Computed values

Pd<sub>3</sub>SbO<sub>8</sub> in R-3m by r²SCAN => log moment slope with log volume 1.09, hydrostatic bulk modulus 89.2 GPa
Ti-Pd-In compound Ti<sub>6</sub>PdIn in Pm-3 by r²SCAN => log moment slope with log volume 5.36, hydrostatic bulk modulus 119 GPa
Ti<sub>2</sub>TeS<sub>2</sub> in P2<sub>1</sub>/m by r²SCAN => log moment slope with log volume 1.15, hydrostatic bulk modulus 46.1 GPa
Mn3O5 in P-1 by r²SCAN+U => log moment slope with log volume 0.28, hydrostatic bulk modulus 153 GPa
CoRuAlSi in Pmmm by r²SCAN => log moment slope with log volume 4.95, hydrostatic bulk modulus 235 GPa
Cr-Rh-Pt compound CrRh<sub>5</sub>Pt<sub>2</sub> in I4/mmm by r²SCAN => log moment slope with log volume 2.82, hydrostatic bulk modulus 252 GPa
Ca6RhSb2 in P-62m by r²SCAN+rVV10 => log moment slope with log volume 0.43, hydrostatic bulk modulus 41.9 GPa
Ti2CrPt2CuAl2 in P-4m2 by r²SCAN => log moment slope with log volume 11.3, hydrostatic bulk modulus 185 GPa
Y-Co-Ir-Ga compound Y<sub>2</sub>CoIrGa in Imm2 by r²SCAN => log moment slope with log volume 2.21, hydrostatic bulk modulus 110 GPa
Mn2CuAl3 in P4/mmm by r²SCAN => log moment slope with log volume 1.07, hydrostatic bulk modulus 110 GPa
calcium manganese chromium nitride Ca<sub>2</sub>MnCrN<sub>4</sub> in Pmmn by r²SCAN => log moment slope with log volume 0.37, hydrostatic bulk modulus 113 GPa
chromium aluminum carbide Cr<sub>3</sub>AlC<sub>2</sub> in P6<sub>3</sub>/mmc by r²SCAN => log moment slope with log volume 1.58, hydrostatic bulk modulus 152 GPa
Mn-Zn-In compound Mn<sub>2</sub>ZnIn in P4/mmm by r²SCAN => log moment slope with log volume 0.53, hydrostatic bulk modulus 79.6 GPa
Mn2B3 in Cmcm by r²SCAN => log moment slope with log volume 1.79, hydrostatic bulk modulus 162 GPa
Ba-Zn-In compound Ba<sub>6</sub>Zn<sub>2</sub>In in Immm by r²SCAN => log moment slope with log volume 0.87, hydrostatic bulk modulus 14.6 GPa
Ca-In-Sn compound Ca<sub>8</sub>In<sub>2</sub>Sn in C2/m by r²SCAN => log moment slope with log volume 1.61, hydrostatic bulk modulus 26.9 GPa
V-Cr-Rh compound V<sub>2</sub>CrRh<sub>9</sub> in P4/mmm by r²SCAN => log moment slope with log volume 2.75, hydrostatic bulk modulus 259 GPa
cesium nickel fluoride CsNi<sub>2</sub>F<sub>6</sub> in Fd-3m by r²SCAN+U => log moment slope with log volume 0.30, hydrostatic bulk modulus 69.1 GPa
Cr2Pd9Au in P4/mmm by r²SCAN => log moment slope with log volume 0.63, hydrostatic bulk modulus 171 GPa
ScFeAl4 in Pmma by r²SCAN => log moment slope with log volume 5.12, hydrostatic bulk modulus 97.9 GPa
GdEr4Al15 in R-3m by r²SCAN (remark: 4f moments left out) => log moment slope with log volume 0.05, hydrostatic bulk modulus 81.5 GPa
Mn6RuRh in P4/mmm by r²SCAN => log moment slope with log volume 0.72, hydrostatic bulk modulus 120 GPa
CoNi4Cu in P4/mmm by r²SCAN => log moment slope with log volume 0.81, hydrostatic bulk modulus 210 GPa
Y-Ti-Co compound YTi<sub>2</sub>Co<sub>3</sub> in P4/mmm by r²SCAN => log moment slope with log volume 1.87, hydrostatic bulk modulus 125 GPa
Mg-Ti-Co compound MgTi<sub>2</sub>Co<sub>3</sub> in P4/mmm by r²SCAN => log moment slope with log volume 2.48, hydrostatic bulk modulus 112 GPa
iron nickel germanide FeNi<sub>9</sub>Ge<sub>2</sub> in P4/mmm by r²SCAN => log moment slope with log volume 0.63, hydrostatic bulk modulus 212 GPa
Co-Ga-Sn compound Co<sub>5</sub>Ga<sub>3</sub>Sn<sub>2</sub> in Cmcm by r²SCAN => log moment slope with log volume 2.16, hydrostatic bulk modulus 130 GPa
silver nickel cobalt fluoride AgNiCoF<sub>6</sub> in C2/c by r²SCAN+U => log moment slope with log volume 0.06, hydrostatic bulk modulus 46.3 GPa
magnesium chromium hafnium nitride Mg<sub>3</sub>CrHf<sub>2</sub>N<sub>6</sub> in C2/m by r²SCAN => log moment slope with log volume 1.11, hydrostatic bulk modulus 197 GPa
Ti7VN8 in Fm-3m by r²SCAN => log moment slope with log volume 1.82, hydrostatic bulk modulus 288 GPa
Cu<sub>2</sub>C<sub>2</sub>N<sub>3</sub>H<sub>2</sub>Cl<sub>2</sub> in Imma by r²SCAN => log moment slope with log volume 0.00, hydrostatic bulk modulus 34.7 GPa
Sc-Ti-In compound ScTi<sub>4</sub>In<sub>5</sub> in P4/mmm by r²SCAN => log moment slope with log volume 1.89, hydrostatic bulk modulus 92.8 GPa